First-principles data

formula	symmetry	case	method	result
BeCd3Te4	I-42m	-	HSE06	theoretical band-gap energy 2.00 eV
CaBeF$_{4}$	#88	-	SevenNet-0 (machine-learned potential)	softest optical mode frequency at q = 0 (negative if unstable) 133.0 cm⁻¹
MgHfCuZn	#44	-	BEEF-vdW	near-Fermi-level density of states (DOS, window half-width ≈ 0.4 eV) 0.386 states/eV per atom
CsRb3K2Tl2Te4	Pm	-	PBE0-1/3	θ$_{D}$ from elastic constants 86.54 K
Ir2CuZn	C2/m	-	LDA (VWN)	near-Fermi-level density of states (DOS, window half-width ≈ 0.2 eV) 0.902 states/eV per atom; mean magnitude of the group velocity on the Fermi surface 3.280 10⁵ m/s
β-brass (ZnCu)	Pm-3m	-	PET-OMat-S (machine-learned potential)	highest Γ-point phonon frequency of the simulation cell 220.2 cm⁻¹
Al$_{5}$P$_{2}$AsSb$_{2}$	#160	ε$_{biax}$ = -3% in the (0001) plane, all other strains zero	PBEsol	strain-induced change in total energy 23.59 meV atom⁻¹; mean in-plane stress σ$_{∥}$ (positive = tensile) -5.420 GPa
TiSi$_{3}$C$_{4}$	#156	-	PET-OMat-S (machine-learned potential)	formation enthalpy -0.16 eV/atom